DFT results

formula; symmetry; case; theory; formation energy [eV atom⁻¹]
monoclinic PrSb3S6; P21/m; -; r2SCAN+rVV10; -0.84
hexagonal Mn3Ir; P63/mmc; -; DFT-r2SCAN; -0.34
trigonal Pt2SnS6; P-3m1; -; r2SCAN+rVV10; -0.46
hexagonal Zr5IrSb3; P63/mcm; -; DFT-r2SCAN; -0.84
monoclinic CaICl; C2/m; -; rev-vdW-DF2; -2.13
rhombohedral KSr2Ir; R-3m; -; r2SCAN+rVV10; 0.06
rhombohedral ScZrN2; R-3m; -; DFT-PBEsol; -2.02
monoclinic TaF3; C2/m; -; r2SCAN+rVV10; -2.91
orthorhombic Sr9As4O3; Cmc21; spin polarization neglected; r2SCANh; -1.98
trigonal CuPS; P31; -; r2SCAN+rVV10; -0.28
Fe5Te4; P4mm; -; DFT-r2SCAN; -0.09
monoclinic K5CaCu5O6; C2/m; -; r2SCAN+U; -1.35
orthorhombic VWO5; Pnma; -; r2SCAN+U; -2.24
KCaAg8Au2; Pmmm; -; DFT-PBEsol; -0.14
Mn3Ni2Zn; P-3m1; -; DFT-r2SCAN; -0.23
rhombohedral Ca2ZrN2; R-3m; -; r2SCAN+rVV10; -1.41
monoclinic TiNbO3N; P21; -; DFT-r2SCAN; -2.59
tetragonal YAg2Zn2GaTe2O12; I41/acd; -; DFT-r2SCAN; -1.56
hexagonal Ti3MoN4; P63/mmc; -; DFT-r2SCAN; -1.53
orthorhombic Sr9Y2O12; Cmmm; -; r2SCAN+rVV10; -3.19
trigonal Bi2Ge4Se7; P-3; -; r2SCAN+D4; -0.30
orthorhombic TiGe; Pnma; -; DFT-PBEsol; -0.67
Be2ThGeN4; I-42m; -; DFT-r2SCAN; -0.93
rhombohedral Li3PbSb3Te7; R3; -; DFT-r2SCAN; -0.50
monoclinic ordered Hg0.25Cd0.75GaAsS; Pm; -; r2SCAN+rVV10; -0.54
monoclinic Na3NbO4; P2/c; -; r2SCAN+rVV10; -2.46
rhombohedral Mg2Ni9Ga8; R-3m; -; DFT-r2SCAN; -0.39
rhombohedral Y2N; R-3m; -; rev-vdW-DF2; -1.22
cubic Ti6Ni16Ge7; Fm-3m; -; DFT-r2SCAN; -0.50
Be6Al4Si8C11N4; P3m1; -; HSEsol; -0.59
cubic IrPSe; P213; -; r2SCAN+rVV10; -0.75
orthorhombic Mg4Sc2Zr3N9; Immm; -; DFT-r2SCAN; -1.58